According to HSE06+SOC, hole transport in Ba2AlTe4 (P21/m, #11) has a S at carrier concentration 1e+21 cm⁻³ and T = 300 K of 3 μV/K.
According to HSE06+SOC, electrons in Cu2S (P43212) has a S at carrier concentration 1e+18 cm⁻³ and T = 300 K of -333 μV/K, a S at carrier concentration 1e+19 cm⁻³ and T = 300 K of -154 μV/K and a S at carrier concentration 1e+20 cm⁻³ and T = 300 K of -64 μV/K.
At the HSE06+SOC level, hole transport in Sr3P4O13 (P-1, #2) (remark: The holes are so heavy that they may hop rather than move in bands, which the calculation assumes) shows a S at carrier concentration 1e+21 cm⁻³ and T = 300 K of 115 μV/K.
At the HSE06+SOC level, mobile electrons in ZnHfN2 (I41/amd, #141) shows a S at carrier concentration 1e+18 cm⁻³ and T = 300 K of -401 μV/K, a S at carrier concentration 1e+19 cm⁻³ and T = 300 K of -212 μV/K and a S at carrier concentration 1e+20 cm⁻³ and T = 300 K of -79 μV/K.
According to HSE06+SOC, mobile electrons in MoNiP2 (P63/mmc, #194) has a S at carrier concentration 1e+19 cm⁻³ and T = 300 K of 0 μV/K, a S at carrier concentration 1e+20 cm⁻³ and T = 300 K of 0 μV/K and a S at carrier concentration 1e+21 cm⁻³ and T = 300 K of -2 μV/K.
According to HSE06+SOC, hole transport in CsBeF3 (Pnma, #62) (remark: The holes are so heavy that they may hop rather than move in bands, which the calculation assumes) has a S at carrier concentration 1e+18 cm⁻³ and T = 300 K of 776 μV/K, a S at carrier concentration 1e+19 cm⁻³ and T = 300 K of 577 μV/K, a S at carrier concentration 1e+20 cm⁻³ and T = 300 K of 379 μV/K and a S at carrier concentration 1e+21 cm⁻³ and T = 300 K of 182 μV/K.
At the HSE06+SOC level, hole transport in BaNi2S4 (P21/m, #11) shows a S at carrier concentration 1e+18 cm⁻³ and T = 300 K of 617 μV/K, a S at carrier concentration 1e+19 cm⁻³ and T = 300 K of 419 μV/K, a S at carrier concentration 1e+20 cm⁻³ and T = 300 K of 226 μV/K and a S at carrier concentration 1e+21 cm⁻³ and T = 300 K of 77 μV/K.
At the HSE06+SOC level, hole transport in Sr(BrO3)2·H2O (C2/c, #15) (remark: The holes are so heavy that they may hop rather than move in bands, which the calculation assumes) shows a S at carrier concentration 1e+18 cm⁻³ and T = 300 K of 772 μV/K, a S at carrier concentration 1e+19 cm⁻³ and T = 300 K of 573 μV/K, a S at carrier concentration 1e+20 cm⁻³ and T = 300 K of 375 μV/K and a S at carrier concentration 1e+21 cm⁻³ and T = 300 K of 178 μV/K.
According to HSE06+SOC, mobile electrons in BaAuSe3 (P21/m, #11) has a S at carrier concentration 1e+18 cm⁻³ and T = 300 K of 0 μV/K, a S at carrier concentration 1e+19 cm⁻³ and T = 300 K of 0 μV/K, a S at carrier concentration 1e+20 cm⁻³ and T = 300 K of 0 μV/K and a S at carrier concentration 1e+21 cm⁻³ and T = 300 K of 2 μV/K.
At the HSE06 level, hole transport in antiperovskite Dy3AlC shows a S at carrier concentration 1e+18 cm⁻³ and T = 300 K of -32 μV/K, a S at carrier concentration 1e+19 cm⁻³ and T = 300 K of -30 μV/K, a S at carrier concentration 1e+20 cm⁻³ and T = 300 K of -7 μV/K and a S at carrier concentration 1e+21 cm⁻³ and T = 300 K of 40 μV/K.
According to r2SCAN+SOC, mobile electrons in K2Ag4S3 (C2/m, #12) (remark: The undoped crystal's own electrons and holes change the coefficient by 10 μV/K or more up to 10¹⁸ per cm³ at 600 K and up to 10¹⁹ at 900 K, and the second set's often at heavier doping and lower temperature too. Those values hang on the gap, and on giving electrons and holes the same relaxation time. r2SCAN usually makes a gap too narrow. HSE06 gives these bands a gap of 0.88 eV) has a S at carrier concentration 1e+21 cm⁻³ and T = 300 K of -5 μV/K.
According to r2SCAN+SOC, hole transport in Ba4Bi2O (P21/m, #11) (remark: The undoped crystal's own electrons and holes change the coefficient by 10 μV/K or more up to 10¹⁸ per cm³ at 600 K and up to 10¹⁹ at 900 K, and the second set's often at heavier doping and lower temperature too. Those values hang on the gap, and on giving electrons and holes the same relaxation time. r2SCAN usually makes a gap too narrow. HSE06 gives these bands a gap of 0.61 eV) has a S at carrier concentration 1e+21 cm⁻³ and T = 300 K of 23 μV/K.
At the r2SCAN+SOC level, hole transport in Ca3P2 (C2/m, #12) shows a S at carrier concentration 1e+21 cm⁻³ and T = 300 K of 62 μV/K.
At the HSE06+SOC level, mobile electrons in SrCa2(PO4)2 (R-3m, #166) shows a S at carrier concentration 1e+18 cm⁻³ and T = 300 K of -622 μV/K, a S at carrier concentration 1e+19 cm⁻³ and T = 300 K of -424 μV/K, a S at carrier concentration 1e+20 cm⁻³ and T = 300 K of -230 μV/K and a S at carrier concentration 1e+21 cm⁻³ and T = 300 K of -67 μV/K.
At the r2SCAN+SOC level, mobile electrons in Bi3ScSe6 (P21/m, #11) (remark: The undoped crystal's own electrons and holes change the coefficient by 10 μV/K or more up to 10¹⁹ per cm³ at 600 K and up to 10¹⁹ at 900 K, and the second set's often at heavier doping and lower temperature too. Those values hang on the gap, and on giving electrons and holes the same relaxation time. r2SCAN usually makes a gap too narrow. HSE06 gives these bands a gap of 0.56 eV) shows a S at carrier concentration 1e+21 cm⁻³ and T = 300 K of -2 μV/K.
According to HSE06+SOC, hole transport in 3R-CaSi2 has a S at carrier concentration 1e+18 cm⁻³ and T = 300 K of -27 μV/K, a S at carrier concentration 1e+19 cm⁻³ and T = 300 K of -27 μV/K, a S at carrier concentration 1e+20 cm⁻³ and T = 300 K of -25 μV/K and a S at carrier concentration 1e+21 cm⁻³ and T = 300 K of 8 μV/K.
According to r2SCAN+SOC, electrons in MgZn4S5 (P3m1) has a S at carrier concentration 1e+18 cm⁻³ and T = 300 K of -294 μV/K, a S at carrier concentration 1e+19 cm⁻³ and T = 300 K of -118 μV/K and a S at carrier concentration 1e+20 cm⁻³ and T = 300 K of -35 μV/K.
At the r2SCAN+SOC level, mobile electrons in Li2La2Si3 (Cmcm, #63) (remark: The undoped crystal's own electrons and holes change the coefficient by 10 μV/K or more up to 10²⁰ per cm³ at 300 K, up to 10²¹ at 600 K and up to 10²¹ at 900 K, and the second set's often at heavier doping and lower temperature too. Those values hang on the overlap, and on giving electrons and holes the same relaxation time. r2SCAN can close a real gap) shows a S at carrier concentration 1e+18 cm⁻³ and T = 300 K of -14 μV/K and a S at carrier concentration 1e+19 cm⁻³ and T = 300 K of -14 μV/K.
According to HSE06+SOC, hole transport in KNiIO6 (P312, #149) (remark: The holes are so heavy that they may hop rather than move in bands, which the calculation assumes) has a S at carrier concentration 1e+18 cm⁻³ and T = 300 K of 828 μV/K, a S at carrier concentration 1e+19 cm⁻³ and T = 300 K of 630 μV/K, a S at carrier concentration 1e+20 cm⁻³ and T = 300 K of 433 μV/K and a S at carrier concentration 1e+21 cm⁻³ and T = 300 K of 243 μV/K.
At the HSE06+SOC level, holes in RuTe2 (Pa-3) shows a S at carrier concentration 1e+18 cm⁻³ and T = 300 K of 653 μV/K, a S at carrier concentration 1e+19 cm⁻³ and T = 300 K of 455 μV/K, a S at carrier concentration 1e+20 cm⁻³ and T = 300 K of 262 μV/K and a S at carrier concentration 1e+21 cm⁻³ and T = 300 K of 101 μV/K.
According to HSE06+SOC, hole transport in SrBiSbO6 (P-31c, #163) (remark: The holes are so heavy that they may hop rather than move in bands, which the calculation assumes) has a S at carrier concentration 1e+18 cm⁻³ and T = 300 K of 767 μV/K, a S at carrier concentration 1e+19 cm⁻³ and T = 300 K of 569 μV/K, a S at carrier concentration 1e+20 cm⁻³ and T = 300 K of 371 μV/K and a S at carrier concentration 1e+21 cm⁻³ and T = 300 K of 180 μV/K.
At the r2SCAN+SOC level, mobile electrons in MgNi3B2 (P6422, #181) (remark: The undoped crystal's own electrons and holes change the coefficient by 10 μV/K or more up to 10²¹ per cm³ at 300 K, up to 10²¹ at 600 K and up to 10²¹ at 900 K, and the second set's often at heavier doping and lower temperature too. Those values, of which some even have their sign reversed, hang on the overlap, and on giving electrons and holes the same relaxation time. r2SCAN can close a real gap) shows a S at carrier concentration 1e+21 cm⁻³ and T = 300 K of -2 μV/K.
At the r2SCAN+SOC level, mobile electrons in TlHg5Cl11 (C2/m, #12) shows a S at carrier concentration 1e+21 cm⁻³ and T = 300 K of -22 μV/K.
According to HSE06+SOC, holes in Sr6SnO8 (Fm-3m) has a S at carrier concentration 1e+18 cm⁻³ and T = 300 K of 716 μV/K, a S at carrier concentration 1e+19 cm⁻³ and T = 300 K of 517 μV/K, a S at carrier concentration 1e+20 cm⁻³ and T = 300 K of 319 μV/K and a S at carrier concentration 1e+21 cm⁻³ and T = 300 K of 129 μV/K.